Compound & System & Functional & Remark & Result \\
\hline
bilayer of GaSe-type Ga2SSe (S-Ga-Ga-Se from the bottom) on HfS2 in AbC BaaB stacking & sites lettered from the bottom, anions in capitals, strained to a common lattice & rev-vdW-DF2 & not checked against measurements; sensitive to the choice of valence shells & energy relative to AbC AccA stacking 10.15 meV per unit cell; van der Waals gap (distance between facing atomic planes) 3.092 Å \\
a bilayer of GaSe-type Ga2SSe (Se-Ga-Ga-S from the bottom) on ZrS2 with its upper layer shifted 1/6 of the cell's long diagonal from AbC CbbC stacking & sites lettered from the bottom, anions in capitals, strained to a common lattice, AbC AccA is at 1/3 & r²SCAN+rVV10 & not checked against measurements & energy relative to AbC AccA stacking 42.65 meV per unit cell; van der Waals gap (distance between facing atomic planes) 3.466 Å; electrostatic potential of the top vacuum region relative to the bottom one -88.0 mV \\